Computed values

[binary-encounter-Bethe (BEB) theory on Hartree-Fock orbitals with an ωB97M-V threshold] gaseous Si(NHtBu), name: (tert-butylamido)silicon (remark: not checked against measurements): total EI cross section (8 eV) = 0.620 Å², total EI cross section (10 eV) = 1.22 Å², total EI cross section (12 eV) = 2.02 Å², total EI cross section (15 eV) = 3.56 Å², total EI cross section (20 eV) = 7.05 Å², total EI cross section (30 eV) = 12.0 Å²